* solid Ti(C12H28N2Si2)2 (C12H28N2Si2 has SMILES C[Si](C)(C)[N-]C1CCCCC1[N-][Si](C)(C)C), hypothetical molecular crystal, packing as in the Zr analogue, space group P31, 3 formula units per primitive cell: rev-vdW-DF2 mean bond length ⟨d(Ti–N)⟩ 1.932 Å, shortest intermolecular hydrogen–hydrogen contact distance 2.10 Å, minimum intermolecular C–H distance 2.83 Å, shortest intermolecular carbon–carbon contact distance 3.65 Å